FeSi2 (iron disilicide) (P4/mmm, tetragonal), (1 1 0) face, 7.6 Å thin film | DFT-LDA (remark: doubtful: it includes the strain energy of another functional's geometry) | E_surf: 2.15 J/m2
(0 1 0) InGaTe3 surface (Cc, monoclinic), 12.8 Å thin film | r2SCAN meta-GGA | ionisation energy: 5.47 eV
Ta4SiSe8 (F-43m, cubic), As_Si, sublattice concentration 1/4 | r2SCAN+SOC (remark: doubtful: it includes the strain energy of another functional's geometry) | substitution energy: 0.08 eV
Ca2PdAu (P21/m, monoclinic) | SevenNet-0 (machine-learned potential) | G_Hill: 14.11 GPa | VRH Young's modulus: 38.49 GPa | polycrystalline Poisson's ratio ν (Hill average): 0.364 | longitudinal acoustic velocity (polycrystalline average): 3.216 km/s | vt (polycrystal): 1.489 km/s | ΘD (elastic): 170.7 K
(11-20) Ti2Ni3Cu surface (P-3m1, trigonal), 8.3 Å thin film | HSE06 hybrid DFT | electronic DOS in a window of about ±0.2 eV centered on the Fermi energy: 0.565 states/eV per atom
(1 0 0) Ag3Sn surface (Imm2, orthorhombic), 4.7 Å thin film | HSE06 hybrid DFT | electronic DOS in a window of about ±0.2 eV centered on the Fermi energy: 0.180 states/eV per atom
Zr4NiGe (I422, tetragonal), As_Ge, sublattice concentration 1/4 | r2SCAN+SOC (remark: doubtful: it includes the strain energy of another functional's geometry) | substitution energy: -0.99 eV
YPtAu2 (I4/mmm, tetragonal) | GGA-PBEsol | electronic DOS in a window of about ±0.2 eV centered on the Fermi energy: 0.355 states/eV per atom | average vF: 6.120 10⁵ m/s
SrAl2S4 (strontium thioaluminate) (Cccm, orthorhombic), V_Sr×, 28-atom supercell, referenced to the pure elements | HSE06 hybrid DFT (remark: doubtful: it includes the strain energy of another functional's geometry) | defect formation energy: 8.42 eV
NaAlPH (P63mc), neutral P vacancy, 72-atom cell | HSE06 hybrid DFT (remark: doubtful) | M_tot per cell: 1 μB
LaAgW2O8 (silver lanthanum double tungstate) (I-4, tetragonal) | PET-OMat-S (machine-learned potential) | G_Hill: 15.96 GPa | VRH Young's modulus: 44.47 GPa | C11: 107.4 GPa | C12: 62.64 GPa | C13: 47.83 GPa | C33: 96.32 GPa
ZrSn2S5Se (Cm), sheet, 2 layers | HSE06+D3 | avg. NN distance rNN: 2.557 angstrom | thickness excluding van der Waals radii: 9.306 angstrom | average spacing between adjacent layers: 6.200 angstrom